Calculated properties

According to PET-OMAD-S+D3(BJ) (machine-learned potential), Al2SeSBrCl [Pm, monoclinic] (2/2 superlattice) has a volume per atom of 23.9 Å³/atom.
At the r2SCAN level, zirconium copper silicide (ZrCuSi) [Pnma, orthorhombic] shows a volume per atom of 15.4 Å³/atom.
According to PET-OMat-S (machine-learned potential), Sc6AsPS4 [Pmmn, orthorhombic] (2/2 superlattice) has a volume per atom of 18.5 Å³/atom.
According to r2SCAN, AgInSeS [R-3m, rhombohedral] (2/2 superlattice) has a volume per atom of 21.2 Å³/atom.
At the PET-OMat-S (machine-learned potential) level, yttrium cobalt ruthenium germanide (Y2Co3RuGe4) [P-4m2, tetragonal] shows a volume per atom of 16.5 Å³/atom.
According to PBEsol, BaPdRuSiGe [C222, orthorhombic] (2/2 superlattice) has a volume per atom of 20.4 Å³/atom.
According to PET-MAD-S 1.6 (machine-learned potential), gold indium bismuth antimonide (Au4In4BiSb) [P-3m1, trigonal] (1/1 superlattice) has a volume per atom of 24.3 Å³/atom.
At the r2SCAN level, intermetallic NiZnGa [P4_2/mmc, tetragonal] shows a volume per atom of 14.7 Å³/atom.
According to HSE06, magnesium zinc carbide (MgZnC) [P4/nmm, tetragonal] (1/1 superlattice) has a volume per atom of 12.2 Å³/atom.
According to B1WC, Mg2SeS [Pca21] (2 + 2 superlattice) has a volume per atom of 24.0 Å³/atom.
At the MACE-MPA-0 (machine-learned potential) level, intermetallic Ru3Co2Ni [P3m1, trigonal] shows a volume per atom of 12.7 Å³/atom.
According to PBEsol, cobalt nickel germanide (CoNi3Ge2) [P4mm, tetragonal] has a volume per atom of 11.8 Å³/atom.